Calculated properties

r²SCAN run on S at the Σ13 symmetric tilt grain boundary of fcc Cu with boundary plane (320) and tilt axis [001], 0.69 nm² per solute atom (remark: only its sign was checked against measurements) finished: Rice-Wang change in work of separation per solute atom, solute left in its as-cleaved position (negative if embrittling) = -1.62 eV, change in the Griffith work of interfacial separation due to the solute (solute left at the site where cleavage finds it) = -0.38 J/m2
transition-state theory on HSE06-D3(BJ)//r2SCAN+rVV10 with a ωB97M-V cluster correction run on silicon (111) with a full monolayer of OH, one on each top-layer atom, etch step (*Si)3Si(OH) + HBr(g) → (*Si)3SiBr + H2O(g) (HBr replacing OH), cell area 1.15 nm² (remark: r2SCAN+rVV10 missed its lab check on barriers; a higher saddle may lie on the way; the saddle covers only a later part of the step) finished: log₁₀ of the barrier-crossing rate (s⁻¹ per free site) from the gas phase at 25 °C and 1 Torr = -1.0, log₁₀ of the barrier-crossing rate (s⁻¹ per free site) from the gas phase at 250 °C and 1 Torr = 0.0, log₁₀ of the barrier-crossing rate (s⁻¹ per free site) from the gas phase at 600 °C and 1 Torr = 0.6, log₁₀[k(25 °C)/s⁻¹] for crossing the barrier from the path's starting point = 2.2, log₁₀[k(250 °C)/s⁻¹] for crossing the barrier from the path's starting point = 6.6, log₁₀[k(600 °C)/s⁻¹] for crossing the barrier from the path's starting point = 8.9
r2SCAN+rVV10 run on restructured amorphous SiO₂ surface bearing free OH groups following uptake of 4.1 HCl per nm², 1.45 nm² supercell (remark: a rebuilt layer, which a real surface needn't reach; one patch of a glass that a learned potential made) finished: vacuum level shift relative to the unmodified surface, referenced to the electrostatic potential deep in the slab = 0.23 eV
RPBE//r2SCAN+rVV10 run on H-terminated Si₀.₅Ge₀.₅(100)-(2×1) surface with one H per dimer atom, removal of one surface atom as GeH(g), 1.23 nm² supercell (remark: not checked against measurements; an upper bound; one random arrangement of the alloy) finished: minimum removal energy over the sites sampled, any ligands coming from the surface = 4.78 eV
HSE06 run on polar o-HfO₂ co-doped on the cation sublattice with Gd (3.12%) and Nb (3.12%), fully relaxed, single Hf₃₀GdNbO₆₄ SQS (remark: not checked against measurements) finished: mean electronic dielectric constant = 4.45
CCSD(T)//ωB97X-D3(BJ) run on gas-phase dissociative ionization e⁻ + ZrEtCl → ZrEt⁺ (rearranged) + Cl + 2 e⁻ (remark: not checked against measurements; a ground state's spin is unsure) finished: thermodynamic threshold energy at 0 K = 11.14 eV
LAK on r2SCAN geometries run on amorphous In-Ga-Zn oxide (In:Ga:Zn = 1:3:6), O atom (neighbours Ga at 1.82 Å (which has 3 O), Ga at 1.85 Å (4 O), In at 2.28 Å (5 O); 3.26 Å from the defect) at an O vacancy (charge +1; the missing O was bonded to 1 Ga and 3 Zn; nearest metals Ga at 1.8 Å, Zn at 1.9 Å, Zn at 2.3 Å, Zn at 2.7 Å and Zn at 3.0 Å) (remark: not checked against measurements; a learned potential made the glass; this form is never the stable one in HSE06) finished: isotropic component of the ¹⁷O hyperfine tensor = -25.5 MHz, ¹⁷O hyperfine principal value (smallest in magnitude) = -17.2 MHz, intermediate-magnitude ¹⁷O A-tensor principal component = -17.3 MHz, principal ¹⁷O HFCC (largest in magnitude) = -42.0 MHz
PBEsol run on polar orthorhombic ZrO₂ (space group 29) with cation-site K at 6.25% and compensating O vacancies on 4.69% of the O sublattice, fully relaxed (zero stress), one Zr₃₀K₂O₆₁ SQS realization, single ferroelectric domain, Voigt axes 1 ∥ long lattice vector and 3 ∥ P counted from fluorite (remark: not checked against measurements; a more distorted form of the stress-free polar phase is lower) finished: second-order elastic constant C11 = 324 GPa, second-order elastic constant C22 = 301 GPa, second-order elastic constant C33 = 308 GPa, second-order elastic constant C23 = 106 GPa, second-order elastic constant C13 = 105 GPa, second-order elastic constant C12 = 127 GPa
LAK on r2SCAN geometries run on melt-quenched amorphous InGaZnO₄ (quench rate 3 K/ps), O atom (bonded to 2 Ga and 2 Zn; 2.75 Å from the defect) at an O vacancy holding two H (charge 0; as two H on metals; the missing O was bonded to 2 In, 1 Ga and 1 Zn; nearest metals Ga at 1.7 Å, Zn at 2.0 Å, In at 2.2 Å, In at 2.6 Å and Zn at 3.3 Å) (remark: such values missed their lab check; a learned potential made the glass) finished: C_Q(¹⁷O) = 2.64 MHz
PBEsol + Boltzmann transport with electron-phonon scattering run on moncheite (PtTe₂) (remark: the same calculation in r2SCAN missed its lab check on Hall coefficients for a constant mean free path; without dispersion, so weakly bound layers or chains may lie too far apart) finished: normal Hall coefficient at 295 K (low field along a, negative for n-type conduction) = -5.73 ×10⁻¹⁰ m³/C, ordinary weak-field Hall coefficient at 295 K with the field along the c axis (negative for electron-like carriers) = -4.56 ×10⁻¹⁰ m³/C, direction-averaged initial slope dρ_H/dB of the ordinary Hall resistivity at 295 K (negative if electron-like) = -5.34 ×10⁻¹⁰ m³/C, phonon-limited Hall mobility at 295 K from direction-averaged transport coefficients = 30 cm²/(V s)
HSE06 run on wurtzite AlN with In on 4.17% of the cation sites and La on 4.17% of the cation sites, stress-free, one quasi-random Al44In2La2N48 cell, single domain (remark: not checked against measurements) finished: second-order elastic constant C11 = 358 GPa, second-order elastic constant C12 = 137 GPa, second-order elastic constant C13 = 110 GPa, second-order elastic constant C33 = 353 GPa, second-order elastic constant C44 = 105 GPa
r2SCAN ΔSCF run on rutile SnO₂ (P4₂/mnm), Sn-site vacancy neighboring a Nb atom occupying a Sn lattice site, charge -3, atom: O with 1 Nb at 1.82 Å and 1 Sn at 2.00 Å, 1.8 Å from the defect (remark: such values missed their lab check) finished: O 1s core-electron binding energy shift (ΔCEBE) relative to the pristine lattice = -1.46 eV, initial-state component of the oxygen 1s XPS chemical shift, referenced to the defect-free host = -1.22 eV, screening contribution to the O 1s binding-energy shift with respect to the pristine crystal = -0.24 eV
scalar-relativistic r2SCAN run on isolated neutral Y–Hg atom pair, energetically lowest electronic state obtained finished: gap from the lowest to the next electron configuration found with the atoms 0.4 Å apart = 0.23 eV, gap from the lowest to the next electron configuration found with the atoms 0.45 Å apart = 0.81 eV, gap from the lowest to the next electron configuration found with the atoms 0.6 Å apart = 0.23 eV, gap from the lowest to the next electron configuration found with the atoms 0.7 Å apart = 0.08 eV, gap from the lowest to the next electron configuration found with the atoms 0.8 Å apart = 0.30 eV, gap from the lowest to the next electron configuration found with the atoms 0.9 Å apart = 0.29 eV
transition-state theory on r2SCAN+rVV10 run on amorphous Si3N4 with 4.3 NH2 and 4.3 NH per nm², reaction [C4H7O]H* + RuO4 → [C4H7O]ORuO2(OH)* at a full inhibitor layer of butanal (bound by butanal → C4H8O*; 0.9 per nm²), 1.16 nm² cell, gas at 10 Pa (remark: not checked against measurements; its edge-sharing tetrahedra may be unusually reactive; one patch of a glass that a learned potential made; the slab has a lower form; with estimated vibrations) finished: base-10 logarithm of the per-site net rate in s⁻¹ at 150 °C, assuming no competing reactions = 3.6, base-10 logarithm of the per-site net rate in s⁻¹ at 250 °C, assuming no competing reactions = 3.1, base-10 logarithm of the per-site net rate in s⁻¹ at 350 °C, assuming no competing reactions = 2.9
PBEsol run on Ba-alloyed SrTiO₃ perovskite with 3 Ba on the Sr sublattice per 4 formula units, lowest arrangement found, (001) film clamped to the lattice of LaNiO3, space group P4mm, pseudocubic axes a ≤ b, single domain at 0 K and fixed strain (remark: the same calculation in r2SCAN+rVV10 missed its lab check; for one orientation of the dopants; the cell is polar, so this may be a frozen ferroelectric's response; r2SCAN+rVV10 missed a lab check of how strain shifts anatase's soft mode; omits the quantum motion that keeps real SrTiO3 non-polar) finished: induced out-of-plane polarisation at a field of 1 MV/cm, in the softer sense = 1.54 μC cm⁻², energy density ∫E dP on charging to 1 MV/cm in the softer of the two out-of-plane directions = 0.77 J/cm³
transition-state theory on r2SCAN+rVV10 run on Cu₂O(100) with bridging OH at an areal density of 5.6/nm², standing in for copper's native oxide, reaction O-H* + MoOF4 → O-MoOF3* + HF, 1.43 nm² slab cell, gas phase at 10 Pa (remark: this method missed its lab check on sticking probabilities; a lower path may exist; an electron probably moves on adsorption) finished: base-10 logarithm of the per-site net rate in s⁻¹ at 150 °C, assuming no competing reactions = 4.3, base-10 logarithm of the per-site net rate in s⁻¹ at 250 °C, assuming no competing reactions = 4.2, base-10 logarithm of the per-site net rate in s⁻¹ at 350 °C, assuming no competing reactions = 4.2, base-10 logarithm of the per-site net rate in s⁻¹ at 450 °C, assuming no competing reactions = 4.2
r²SCAN run on amorphous indium gallium zinc oxide with an atomic ratio of In:Ga:Zn = 1:3:2, In atom (neighbours O at 2.09, 2.10, 2.11, 2.17 and 2.18 Å; nearest metal Zn at 2.89 Å), non-defective cell, melt-quench realization 4 (remark: not checked against measurements; a learned potential made the glass) finished: initial-state In 1s core-level binding energy shift relative to the In average in the defect-free film = -0.19 eV
binary-encounter-Bethe (BEB) theory on Hartree-Fock orbitals with an ωB97M-V threshold run on gaseous FeCp(NH2), name: amido(cyclopentadienyl)iron (remark: not checked against measurements; its ionization threshold is unsure; Hartree-Fock's electronic state may differ from DFT's) finished: rate coefficient for ionization by electron impact (Maxwell–Boltzmann distribution, k_BT_e = 2 eV) = 7.5e-16 m³/s, rate coefficient for ionization by electron impact (Maxwell–Boltzmann distribution, k_BT_e = 3 eV) = 4.7e-15 m³/s, rate coefficient for ionization by electron impact (Maxwell–Boltzmann distribution, k_BT_e = 5 eV) = 2.5e-14 m³/s, rate coefficient for ionization by electron impact (Maxwell–Boltzmann distribution, k_BT_e = 10 eV) = 1.2e-13 m³/s
harmonic transition-state theory on r2SCAN+rVV10//rev-vdW-DF2 run on reaction Ti(CH3)2Cp2* → Ti(CH3)Cp2* + CH3* on Si-terminated C49-TiSi2(021) (axes a < c < b) (remark: the same calculation in rev-vdW-DF2 missed its lab check on barriers; only an estimate, as no saddle converged) finished: log10 of the rate constant of the forward reaction in s⁻¹ at 200 °C = 8.1, log10 of the rate constant of the forward reaction in s⁻¹ at 300 °C = 8.7, log10 of the rate constant of the forward reaction in s⁻¹ at 400 °C = 9.2, lg(k_rev/s⁻¹) at 300 °C, site-normalised, unit coverages = 0.9, log10 of the probability of reaction per surface impingement from the gas at 300 °C = 0.0
r2SCAN+rVV10 run on MgF₂(110), top Mg atom (originally bonded to 5 F) carrying 1 CO, 1.58 nm² supercell finished: q_Bader(Mg) = 1.79 e, total Bader charge on the ligands = 0.02 e, Δz(Mg), outward positive = 0.08 Å, shortest bond length between the Mg atom and the surface = 1.96 Å, CN of Mg to the surface (remaining bonds, excluding ligands) = 5
r2SCAN ΔSCF on r2SCAN+rVV10 geometries run on bare TiN(100), surface Ti atom (bonded to 5 N, and to 2 C of the adsorbate; 0.1 Å below the adsorbate-free surface's top heavy atom) beside intact adsorbed benzaldehyde, coverage 0.86 per nm² (remark: its lab check passed, but had no case like this; its calibration, in a metal, may not carry over) finished: Ti 2p3/2 binding energy (referenced to the Fermi level, calibrated to one measured line) = 454.92 eV
scalar-relativistic r2SCAN run on isolated neutral H–Au atom pair, pair energy minus the sum of the isolated-atom energies, lowest state found (remark: not checked against measurements) finished: pair potential V(r) at r = 0.3 Å = 524.8 eV, pair potential V(r) at r = 0.35 Å = 361.2 eV, pair potential V(r) at r = 0.4 Å = 254.9 eV, pair potential V(r) at r = 0.45 Å = 182.7 eV, pair potential V(r) at r = 0.5 Å = 132.4 eV, pair potential V(r) at r = 0.6 Å = 71.20 eV
r2SCAN ΔSCF on r2SCAN+rVV10 geometries run on hydroxylated α-Al₂O₃(0001) surface with 15.3 bridging OH groups per nm², F atom (bonded to Zr) of intact adsorbed ZrF4, surface coverage 0.73 nm⁻² (remark: not checked against measurements) finished: F 1s CLS vs. Zr-bonded F in gas-phase ZrF₄ = -4.74 eV, initial-state term of ΔEB(F 1s) relative to F attached to Zr in ZrF₄ gas = -3.72 eV, screening contribution to the F 1s binding energy shift with respect to F bound to Zr in gaseous ZrF₄ = -1.02 eV
HSE06 ΔSCF on r2SCAN geometries run on wurtzite AlN, Mg atom occupying an Al lattice site, charge -1, atom: N with 3 Al at 1.84 to 1.85 Å and 1 Mg at 2.02 Å, 2.0 Å from the defect (remark: such values missed their lab check) finished: N 1s core-electron binding energy shift (ΔCEBE) relative to the pristine lattice = -1.20 eV
HSE06 run on monoclinic HfO₂, F interstitial neighboring a F atom occupying an O lattice site, most stable geometry for each charge state (remark: the supercell may bias an open shell's anisotropy; not checked against measurements) finished: formation enthalpy change ΔHf of the defect (q = -1, EF = E_VBM) at -1.5% hydrostatic volumetric strain = 79 meV, formation enthalpy change ΔHf of the defect (q = -1, EF = E_VBM) at +1.5% hydrostatic volumetric strain = -53 meV, change in defect formation energy at -2% biaxial strain in the (001) plane for charge state -1, with the Fermi level at the VBM = 108 meV, change in defect formation energy at +2% biaxial strain in the (001) plane for charge state -1, with the Fermi level at the VBM = -112 meV, strain-induced shift in formation energy for charge state q = -1 with EF at the valence band maximum, uniaxial stress along [100], ε = -1% = 28 meV, strain-induced shift in formation energy for charge state q = -1 with EF at the valence band maximum, uniaxial stress along [100], ε = +1% = -35 meV
transition-state theory on r2SCAN+rVV10 run on bare W(110) surface, reaction [C2H5O]* + HfCp2Me2 → Me* + [C2H5O]Hf(C5H5)2Me (HfCp2Me2 = bis(cyclopentadienyl)dimethylhafnium) at a full inhibitor layer of ethanol (bound by EtOH → C2H5O* + ½ H2; 6.7 per nm²), 1.48 nm² slab cell, gas phase at 10 Pa (remark: not checked against measurements; a higher saddle may lie on the way; an inhibitor lifts off the surface, over an unknown barrier; from a constrained structure, not a true saddle; includes a rearrangement of the surface; the separated products may be too high; the top may be a constrained point on the way into the layer; with estimated vibrations) finished: base-10 logarithm of the per-site net rate in s⁻¹ at 150 °C, assuming no competing reactions = -27.8, base-10 logarithm of the per-site net rate in s⁻¹ at 250 °C, assuming no competing reactions = -23.2, base-10 logarithm of the per-site net rate in s⁻¹ at 350 °C, assuming no competing reactions = -20.1
ωB97M-V/SMD//B3LYP-D4 run on attack of two HF molecules in water that cleaves the Ta–O bond of TaO(OH)₂-OTaO(OH)₂ (a molecular model of Ta₂O₅), 3 additional explicit water molecules, 1 M preassociated etchant, incoming ligand binds to the metal first (remark: this method missed its lab check; in ωB97M-V/SMD it lies below a neighboring minimum, so is no barrier from that side; includes the metal's uptake of water; the metal may hold too few waters; forms with a further bridge, which can be much lower, were left out) finished: Gibbs free energy of TS3 (2 H transfers) relative to the separated reactants at 25 °C = -104.0 kJ mol⁻¹, ΔG(TS6, Ta–O cleavage) vs. separated reactants at 25 °C = -114.3 kJ mol⁻¹
DD-PBE0 + transition-state theory with r2SCAN prefactors run on two H trapped at one O vacancy in amorphous In–Ga–Zn–O with an In:Ga:Zn cation ratio of 1:1:4, averaged across sites (remark: a learned potential made the glass; not checked against measurements) finished: common logarithm of the lowest-barrier rate per second for one of two metal-bound H moving to form a hydroxyl, the other H staying on metal, q = 0, 100 °C = -7.7, common logarithm of the lowest-barrier rate per second for one of two metal-bound H moving to form a hydroxyl, the other H staying on metal, q = 0, 250 °C = -1.9, common logarithm of the lowest-barrier rate per second for one of two metal-bound H moving to form a hydroxyl, the other H staying on metal, q = 0, 400 °C = 1.4
B3LYP-D4/C-PCM run on second transition state in the aqueous cleavage of the Si-O bond of Si(NH2)3-OSiH3 (a cluster model of silicon oxynitride) by water, 3 further explicit waters, in pure water, associative path; at this point: 2 H transfers finished: Si-O bond distance (bond to the leaving group) = 1.719 Å, unsigned wavenumber of the imaginary mode = 656 cm⁻¹
PBEsol run on Ce-alloyed polar Pca2₁ ZrO₂ with Ce on 12.5% of cation sites, zero external stress, single Zr₂₈Ce₄O₆₄ SQS cell, concerted ferroelectric switching via tetragonal geometry (remark: the same calculation in r2SCAN+rVV10 missed its lab check; real films switch at far lower fields) finished: homogeneous-switching coercive field from the path's steepest slope, forward = 6.8 MV/cm, intrinsic coercive field from the maximum slope of the switching path, backward = 6.3 MV/cm
r²SCAN run on amorphous ternary oxide containing gallium and zinc in a mole ratio of 2 to 1, 14 non-hydroxyl O atoms (those within 4 Å of the defect) at interstitial H (charge +1; as a hydroxyl; nearest metals Zn at 2.3 Å, Ga at 2.4 Å, Zn at 2.6 Å, Zn at 2.8 Å and Ga at 3.1 Å) (remark: not checked against measurements; a learned potential made the glass; without the cell's charged background, about 0.2 eV higher per unit of positive charge) finished: initial-state ⟨EB(defect) − EB(no defect)⟩ for the O 1s level of the same atoms = 0.17 eV
DLPNO-CCSD(T)/CBS//B3LYP-D4 plus ωB97M-V/SMD solvation with no outer waters run on [Ir(H₂O)₆]³⁺(aq) + NH₃(aq) ⇌ [Ir(NH₃)(H₂O)₅]³⁺(aq) + H₂O (remark: the same calculation in ωB97M-V/SMD missed its lab check; the method's mean absolute error on like measurements is 9.5 log units) finished: binding constant expressed as log10 K at 25 °C = 16.3